Computed values

According to HSE06, CrB-type ScSi (at 2.5 gigapascals) has a calculated energy gap of 0.0 eV. Experiment gives ScSi (Cmcm) at ambient pressure a band gap of 0 eV (metallic, no gap).

According to PBEsol+D3(BJ)-ATM, CsAgMgTe2 (I-4m2) (+3% uniaxial strain along [100]) has a total (electronic + ionic) dielectric constant of 10.

According to r²SCAN, SiSn (Iba2) has a density of states N(E) averaged over approximately EF ± 0.2 eV of 0.155 states/eV per atom.

According to vdW-DF3-opt1, rhombohedral TlYTe2 (R3m) has a mean atomic volume of 34 Å3/atom.

According to PBEsol, monoclinic Ba8P4SO (C2/m) has a mean atomic volume of 33 Å3/atom.

According to PBEsol, tetragonal Y2AsN (P4/mmm) (at 5 gigapascals) (remark: without LO-TO splitting) has a highest optical phonon frequency at Γ of 314 cm-1.

According to PBEsol, tetragonal Ti4Cr4C3N (I4mm) has a min. optical phonon freq. at Γ (imag. as negative) of 186.7 cm-1.

At the PBEsol level, Ta2W3V4 (P-3m1) shows a bulk resistivity at room temperature of 14 μΩ cm.

According to HSE06, tetragonal Ti4CuZn (P4/mmm) has a ΔEf of -0.1 eV per atom.

At the M08-HX level, K4Na2AsP (P-6m2) shows a calculated energy gap of 2.4 eV.

At the HSE06 level, hexagonal ordered BaAg3Al0.5Ga1.5 (P-6m2) shows a mean atomic volume of 22 Å3/atom.

According to r²SCAN, orthorhombic ordered TiP0.25Sb0.75 (Cmmm) has a min. optical phonon freq. at Γ (imag. as negative) of 49.97 cm-1.

At the PBEsol level, CsRb2Au3Sb2 (R-3m) shows a mean atomic volume of 33 Å3/atom.

At the PBEsol level, triclinic ordered RbSbS0.5Te0.5Se (P1) shows an ε∞ (isotropic average) of 6.771 and a polarization-averaged long-wavelength refractive index of 2.602.

At the HSE06 level, monoclinic Y5Ge2O12 (C2/m) shows a calculated energy gap of 0.0 eV.

According to LDA, orthorhombic LaTa2Ir2 (Fmmm) has a density of states N(E) averaged over approximately EF ± 0.4 eV of 0.622 states/eV per atom.

According to HSE06, MnNiIrPt (Pmmm) (remark: doubtful; without LO-TO splitting) has a highest optical phonon frequency at Γ of 252 cm-1.

According to r²SCAN, rhombohedral Al4BP5 (R3m) has a min. optical phonon freq. at Γ (imag. as negative) of 78.21 cm-1.

According to PET-OMAD-S (machine-learned potential), tetragonal Cu2AuZn3 (P4/mmm) (remark: doubtful: it relaxed to a cell whose proportions differ from the given one's by over 8%) has a min. optical phonon freq. at Γ (imag. as negative) of 76.02 cm-1.

According to r²SCAN, rhombohedral Ga7N2P2As3 (R3m) ((0001) biaxial strain, ε = +0.75%) has a unit-cell parameter a of 3.779 Å, a c lattice constant of 64.14 Å, a calculated density of 5.042 g cm⁻³, an average nearest-neighbor distance ⟨dNN⟩ of 2.220 Å, a shortest Ga nearest-neighbour distance of 1.942 Å and a maximum first-shell bond length around gallium of 2.438 Å.

According to HSE06, tetragonal Li2HgGeTe4 (I-42m) (remark: doubtful) has an electron effective mass of 0.14 mₑ.

According to LDA, tetragonal MgAg2SbS4 (I-42m) has a density of states N(E) averaged over approximately EF ± 0.2 eV of 0.372 states/eV per atom.

According to r²SCAN, monoclinic Cd5ZnSe2S2Te2 (Cm) has a mean atomic volume of 29 Å3/atom.

At the r²SCANh level, SeICl (P1) shows a calculated energy gap of 1.7 eV.

According to WC, tetragonal TaCuGe2 (P4/mmm) has a calculated energy gap of 0.0 eV.

According to HSE06, orthorhombic LaBiAl2O6 (Imm2) (remark: doubtful: the result may owe much to the strain of another method's geometry) has a calculated minimum direct band gap of 4.925 eV.

At the LDA level, LaZrCo2Sn2 (P-3m1) (on the lattice of LaZrCo2Ge2) shows a calculated energy gap of 0.0 eV.

At the PBEsol level, orthorhombic V3CuAg (Cmcm) shows a bulk modulus of 174 GPa.

At the HISS+SOC level, tetragonal YRh4CuGa2 (P4/mmm) shows a density of states N(E) averaged over approximately EF ± 0.2 eV of 0.273 states/eV per atom.

According to r²SCAN, hexagonal ScZrCu2Ga2 (P-6m2) (fixed YZrCu2Ga2 cell) has a bulk resistivity at room temperature of 85 μΩ cm.

According to HSE06, monoclinic YIn2AlN4 (Pm) has a ΔEf of -0.7 eV per atom.

At the PBEsol level, BaCaSi4 (P-3m1) shows an ab-plane ρ × λ of 21.37 10⁻¹⁶ Ω m², a ρ × λ parallel to the c axis of 38.20 10⁻¹⁶ Ω m², an isotropic Poisson ratio (VRH) of 0.238, a polycrystalline P-wave velocity of 5.586 km s⁻¹, a transverse wave speed cT in a polycrystalline solid of 3.274 km s⁻¹ and an elastic Debye temperature θD of 383.3 K.